Simulation summary

DFT-r2SCAN predicts that Y2Mn3OsSi4 (space group P-4m2) has a near-Fermi-level density of states (DOS, window half-width ≈ 0.2 eV) of 0.472 states/eV per atom, a DOS spin polarization near EF of -16.85 %, a Hill shear modulus of 89.10 GPa, a polycrystalline Young's modulus (Hill) of 219.7 GPa, a C11 of 228.9 GPa and a C12 of 107.9 GPa.

r²SCAN+rVV10 predicts that rhombohedral Mo₃Se₄ (space group R3̄m) (remark: not the ground state) has a near-Fermi-level density of states (DOS, window half-width ≈ 0.2 eV) of 0.317 states/eV per atom, a DOS spin polarization near EF of -89.15 %, a Hill shear modulus of 25.89 GPa, a polycrystalline Young's modulus (Hill) of 67.06 GPa, a C11 of 112.1 GPa and a C12 of 38.51 GPa.

PBEsol+SOC predicts that cubic Hf₃Fe (space group Pm3̄n) (remark: not the ground state) has a near-Fermi-level density of states (DOS, window half-width ≈ 0.2 eV) of 1.491 states/eV per atom, a max. atomic spin moment ms of 1.948 μ_B and a maximum on-site orbital magnetic moment (absolute value) of 0.088 μ_B.

TPSS gives tetragonal Zr₃Pd₅ (space group P4/mmm) (uniaxial strain ∥ [110]: +2.25%) a near-Fermi-level density of states (DOS, window half-width ≈ 0.2 eV) of 0.551 states/eV per atom.

LDA (VWN) predicts that tetragonal ordered Hf₀.₅Zr₀.₅PtPd₂ (space group P4/mmm) (remark: doubtful: the average over energy may be far from the value at the Fermi level itself, and can even change the other way) has a near-Fermi-level density of states (DOS, window half-width ≈ 0.2 eV) of 0.283 states/eV per atom.

SG4 predicts that A15 Nb3Al (space group Pm-3n) has a near-Fermi-level density of states (DOS, window half-width ≈ 0.2 eV) of 1.541 states/eV per atom.

DFT-PBEsol gives rhombohedral Co₃C (space group R3̄c) a near-Fermi-level density of states (DOS, window half-width ≈ 0.2 eV) of 1.151 states/eV per atom, a DOS spin polarization near EF of -58.26 % and a max. atomic spin moment ms of 0.754 μ_B.

vdW-DF-C09 predicts that ScAu6Zn (space group P4/mmm) (on the lattice of TiAu6Zn) has a near-Fermi-level density of states (DOS, window half-width ≈ 0.2 eV) of 0.535 states/eV per atom.

vdW-DF3-opt1 gives tetragonal Al₅SiTe₄ (space group I4/m) (in the Sc₅SiTe₄ lattice) a near-Fermi-level density of states (DOS, window half-width ≈ 0.2 eV) of 0.299 states/eV per atom.

DFT-PBEsol gives orthorhombic InB₂Sb₃ (space group Imm2) a near-Fermi-level density of states (DOS, window half-width ≈ 0.2 eV) of 0.129 states/eV per atom.

DFT (LDA) gives CSi4 (space group Imm2) (remark: doubtful: the k-mesh, or the interpolation on it, may be too coarse) a near-Fermi-level density of states (DOS, window half-width ≈ 0.2 eV) of 0.058 states/eV per atom.

HSEsol gives tetragonal HfTiGe (space group P4/nmm) a near-Fermi-level density of states (DOS, window half-width ≈ 0.2 eV) of 0.541 states/eV per atom.

rev-vdW-DF2+SOC gives tetragonal CuNi₅Mn₂ (space group I4/mmm) a near-Fermi-level density of states (DOS, window half-width ≈ 0.2 eV) of 1.004 states/eV per atom, a max. atomic spin moment ms of 3.226 μ_B and a maximum on-site orbital magnetic moment (absolute value) of 0.022 μ_B.

optB88-vdW gives hexagonal Hf₃Rh₂CoAl₃ (space group P6̄2m) a near-Fermi-level density of states (DOS, window half-width ≈ 0.2 eV) of 0.678 states/eV per atom.

PBEsol+SOC predicts that hexagonal Nb₃Co₂Al₃ (space group P6̄2m) has a near-Fermi-level density of states (DOS, window half-width ≈ 0.2 eV) of 0.715 states/eV per atom, a max. atomic spin moment ms of 0.630 μ_B and a maximum on-site orbital magnetic moment (absolute value) of 0.031 μ_B.

DFT-HSE06 predicts that hexagonal Ba₂PdNiSb₂ (space group P6̄m2) ((0001)-plane biaxial strain: -1.2%) (remark: doubtful: the cells may be in different spin or electronic states, so their differences needn't come from the stated change) has a near-Fermi-level density of states (DOS, window half-width ≈ 0.2 eV) of 0.430 states/eV per atom, a DOS spin polarization near EF of -15.52 %, a max. atomic spin moment ms of 0.228 μ_B, a total energy per atom referenced to zero strain of 1.989 meV/atom and an average in-plane normal stress (+ tensile, − compressive) of -1.712 GPa.

LDA+U predicts that Lu2CuO4 (space group I4/mmm) has a near-Fermi-level density of states (DOS, window half-width ≈ 0.2 eV) of 0.098 states/eV per atom.

DFT-PBEsol predicts that monoclinic HfTi₂CrC₄ (space group C2/m) has a near-Fermi-level density of states (DOS, window half-width ≈ 0.2 eV) of 0.434 states/eV per atom, a DOS spin polarization near EF of 39.36 % and a max. atomic spin moment ms of 1.093 μ_B.

DFT-HSE06 gives tetragonal YbPd₂Pt (space group P4/mmm) ((001)-plane biaxial strain: -0.8%) (remark: doubtful: the average over energy may be far from the value at the Fermi level itself, and can even change the other way) a near-Fermi-level density of states (DOS, window half-width ≈ 0.2 eV) of 1.078 states/eV per atom.

DFT-PBEsol predicts that tetragonal ScNiBi₂ (space group P4/nmm) (under 1 GPa) has a near-Fermi-level density of states (DOS, window half-width ≈ 0.2 eV) of 0.627 states/eV per atom.

DFT-PBEsol predicts that tetragonal Fe₂C (space group I4/mcm) (under 4 GPa) has a near-Fermi-level density of states (DOS, window half-width ≈ 0.2 eV) of 0.931 states/eV per atom, a DOS spin polarization near EF of -26.85 %, a max. atomic spin moment ms of 1.584 μ_B, a spin-orbit-induced magnetic anisotropy energy (positive for an easy axis) of -0.008 meV/atom, a Ku of -0.147 MJ/m³ and an orbital magnetic moment of the most magnetic element of 0.024 μ_B.

LDA (VWN) predicts that monoclinic HfTa₄C₃N (space group Cm) (uniaxial strain ∥ [100]: +0.5%) has a near-Fermi-level density of states (DOS, window half-width ≈ 0.2 eV) of 0.437 states/eV per atom.

WC predicts that BaPbTa2O6 (space group P4/mmm) (-1% biaxial strain in the (001) plane) has a near-Fermi-level density of states (DOS, window half-width ≈ 0.2 eV) of 0.333 states/eV per atom.

DFT-r2SCAN gives tetragonal Cu₃AlTe₄ (space group I4̄2m) (uniaxial strain ∥ [001]: -1%) a near-Fermi-level density of states (DOS, window half-width ≈ 0.2 eV) of 0.611 states/eV per atom.

DFT-PBEsol predicts that orthorhombic NbFeIrNi (space group Pmmm) ((001)-plane biaxial strain: -4.5%) has a near-Fermi-level density of states (DOS, window half-width ≈ 0.2 eV) of 0.808 states/eV per atom, a mean magnitude of the group velocity on the Fermi surface of 3.214 10⁵ m/s, a DOS spin polarization near EF of -16.02 %, a max. atomic spin moment ms of 1.172 μ_B, a spin-orbit-induced magnetic anisotropy energy (positive for an easy axis) of 0.105 meV/atom and a Ku of 1.359 MJ/m³.

DFT (LDA) predicts that alpha-TiAu has a near-Fermi-level density of states (DOS, window half-width ≈ 0.2 eV) of 0.500 states/eV per atom and a mean magnitude of the group velocity on the Fermi surface of 4.085 10⁵ m/s.

DFT-HSE06 gives tetragonal CuMoFe₂Pt₄ (space group P4/mmm) ((001)-plane biaxial strain: +0.75%) a near-Fermi-level density of states (DOS, window half-width ≈ 0.2 eV) of 0.393 states/eV per atom, a DOS spin polarization near EF of -20.59 %, a max. atomic spin moment ms of 3.548 μ_B, a total energy per atom referenced to zero strain of 2.018 meV/atom and an average in-plane normal stress (+ tensile, − compressive) of 2.692 GPa.

DFT-PBEsol predicts that cubic Co₃CuO (space group Pm3̄m) has a near-Fermi-level density of states (DOS, window half-width ≈ 0.2 eV) of 1.284 states/eV per atom, a DOS spin polarization near EF of -87.04 %, a Hill shear modulus of 90.45 GPa, a polycrystalline Young's modulus (Hill) of 237.8 GPa, a C11 of 378.4 GPa and a C12 of 131.8 GPa.

DFT (LDA) predicts that AgSn4 (space group Ccce) (remark: doubtful) has a near-Fermi-level density of states (DOS, window half-width ≈ 0.2 eV) of 0.473 states/eV per atom.

rSCAN gives YCu3Al2 (space group Cmmm) a near-Fermi-level density of states (DOS, window half-width ≈ 0.2 eV) of 0.378 states/eV per atom.

r²SCAN+rVV10 predicts that cubic LaAgO₃ (space group Pm3̄m) (in the LaCuO₃ lattice) has a near-Fermi-level density of states (DOS, window half-width ≈ 0.2 eV) of 0.138 states/eV per atom.

HSE12 predicts that MoN (space group P63/mmc) (+1.5% shear strain between [0001] and [11-20]) has a near-Fermi-level density of states (DOS, window half-width ≈ 0.2 eV) of 0.247 states/eV per atom, a total energy per atom referenced to zero strain of 1.953 meV/atom and a shear stress τ of 4.242 GPa.